CaLa5N6 (C2/m, #12) by r2SCAN → EFG tensor eigenvalue Vzz for Ca -1.77 ×10²¹ V/m², calcium electric field gradient (EFG) asymmetry parameter 0.09, abs(CQ) for Ca 1.74 MHz, highest-frequency Ca NQR line 0.373 MHz